First-principles data

Within r2SCAN+rVV10, Rb<sub>2</sub>HgCd<sub>2</sub>Te<sub>4</sub> (Ibam) is found to have a formation energy per atom of -0.7 eV atom⁻¹. Within r²SCAN, Na3V4B10F2 (R-3m) is found to have a calculated bandgap of 0.0 eV. HfNbO4 (P2_1/c, no. 14) was studied in r²SCAN, where its formation energy per atom equals -3.3 eV atom⁻¹. RbNa2Al4Ti6N13 (P-3m1) was studied in r²SCAN, where its bulk modulus B<sub>0</sub> equals 171 GPa.